## BaMgPt2O6 (space group P-31m)
DFT-r2SCAN results
bulk modulus B0: 98 GPa

## Li2NbVS4 (space group Pmma)
r2SCAN+rVV10 results
bulk modulus B0: 78 GPa

## NbGaSi (space group Cmcm)
r2SCAN+D4 results
bulk modulus B0: 163 GPa

## Sc4Zr5 (space group P-6m2)
DFT-r2SCAN results
bulk modulus B0: 77 GPa

## Sc7Al (space group P-6m2)
DFT-r2SCAN results
bulk modulus B0: 60 GPa

## TaPtGa (space group Cmcm)
DFT-r2SCAN results
bulk modulus B0: 229 GPa

## BeGeS2Cl2 (space group I-42d)
DFT-r2SCAN results
bulk modulus B0: 11 GPa

## YScO2(O2) (space group Cm)
DFT-r2SCAN results
bulk modulus B0: 172 GPa

## WMoSe4 (space group P-6m2)
r2SCAN+rVV10 results
bulk modulus B0: 51 GPa

## GeSb3O6 (space group P2_1)
DFT-r2SCAN results
bulk modulus B0: 27 GPa

## PdPtAl4 (space group P4/mmm)
DFT-r2SCAN results
bulk modulus B0: 130 GPa

## W4ReN3 (space group P3m1)
DFT-r2SCAN results
bulk modulus B0: 386 GPa

## wurtzite-derived Mg2PN3
DFT-r2SCAN results
bulk modulus B0: 162 GPa

## MgNb2O4 (space group P6_3/mmc)
DFT-r2SCAN results
bulk modulus B0: 163 GPa

## ScMg3B8 (space group Fmmm)
DFT-r2SCAN results
bulk modulus B0: 164 GPa

## As2S3 (space group C2)
r2SCAN+rVV10 results
bulk modulus B0: 20 GPa
measured: As2S3 (amorphous): bulk modulus 13 GPa